Calculated properties

According to GGA-PBE, TiBF [Cmcm, no. 63] has a compression modulus of 175 GPa.

At the GGA-PBE level, LuAu [Cmcm, no. 63] shows a compression modulus of 89 GPa.

According to r²SCAN, Th4Pa3Tc3 [P6_3mc, no. 186] has a compression modulus of 85 GPa.

According to r²SCAN, LaZrSn [I4/mmm, no. 139] has a compression modulus of 66 GPa.

According to GGA-PBE, Nb3Ni9Al4 [Pm-3m, no. 221] has a compression modulus of 174 GPa.

At the r²SCAN level, ThPdPb [P-62m, no. 189] shows a compression modulus of 101 GPa.

At the GGA-PBE level, Mn3P3N8 [R-3m, no. 166] shows a compression modulus of 285 GPa.

At the r²SCAN level, half-Heusler ScPdSb [F-43m] shows a compression modulus of 109 GPa.

At the r²SCAN level, UB [Cmcm, no. 63] shows a compression modulus of 196 GPa.

According to r²SCAN, RbPbVO4 [P-1, no. 2] (without spin polarization) has a compression modulus of 17 GPa.

According to GGA-PBE, CoGeAsO6 [P42nm] (no spin) has a compression modulus of 212 GPa.

According to r²SCAN, GdGaAl [Pnma, no. 62] has a compression modulus of 79 GPa.

According to r²SCAN, ZrNb3 [Fm-3m, no. 225] has a compression modulus of 147 GPa.

At the r²SCAN level, Ni4GaAs [Pmn2_1, no. 31] (without spin polarization) shows a compression modulus of 174 GPa.

According to r²SCAN, PbMgTi2O6 [R-3] (no spin) has a compression modulus of 42 GPa.

At the r²SCAN level, YCuPb [P63mc] shows a compression modulus of 77 GPa.

According to r²SCAN, Ta3B4 [Immm, no. 71] has a compression modulus of 309 GPa.

At the r²SCAN level, Y3In [Pm-3m, no. 221] shows a compression modulus of 49 GPa.

According to r²SCAN, La2GaPS6 [Pc, no. 7] has a compression modulus of 48 GPa.

At the r²SCAN level, OsIrB2 [P-6m2, no. 187] shows a compression modulus of 350 GPa.

According to r²SCAN, Cr2ReO6 [P-31m, no. 162] has a compression modulus of 260 GPa.

At the r²SCAN level, ordered Hf0.5Zr0.5CuP [P-3m1, no. 164] shows a compression modulus of 169 GPa.

According to r²SCAN, LuZnSi [I-4m2] has a compression modulus of 98 GPa.

According to r²SCAN, ordered W1.5Mo0.5B [Cmmm, no. 65] (without spin polarization) has a compression modulus of 336 GPa.

According to r²SCAN+rVV10, NaSiB [P63/mmc] has a compression modulus of 72 GPa.

At the r²SCAN+U level, schafarzikite-type ZnSb2O4 (without spin polarization) shows a compression modulus of 54 GPa.

According to r²SCAN, Mn2FeSi [F-43m, no. 216] (without spin polarization) has a compression modulus of 292 GPa.

At the r²SCAN level, SrAgBi [P6_3mc, no. 186] shows a compression modulus of 37 GPa.

At the r²SCAN level, EuRh2P2 [I4/mmm] shows a compression modulus of 146 GPa.

At the r²SCAN+U level, FeOsO4 [P2/c, no. 13] shows a compression modulus of 215 GPa.

At the r²SCAN+rVV10 level, Na2TlSbTe4 [I-42m] shows a compression modulus of 20 GPa.

According to r²SCAN, Pd4CuHg2Sn [Cmmm, no. 65] has a compression modulus of 136 GPa.